| formula | symmetry | system | functional | WF [eV] |
|---|---|---|---|---|
| V2TaSi6 | No. 21 | (001) surface plane, 12.8 Å thick layer | HSE06 hybrid DFT | 4.31 |